DFT results

Q: What does r²SCAN ΔSCF on r²SCAN+rVV10 geometries give for a C atom (bonded to 3 H and C) of intact adsorbed BuNH2 on OH-terminated amorphous Al$_2$O$_3$ (7.2 OH nm⁻²) (coverage 0.90 per nm²) (remark: not checked against measurements; one small patch, and a learned potential made the glass; the surface is metastable, as it has a lower form)?
A: The core-level C 1s binding-energy shift (relative to C bonded to 3 H and C in gaseous BuNH2) is -0.39 eV, the initial-state part of the C 1s shift (relative to C bonded to 3 H and C in gaseous BuNH2) is 0.50 eV and the final-state (screening) part of the C 1s shift (relative to C bonded to 3 H and C in gaseous BuNH2) is -0.89 eV.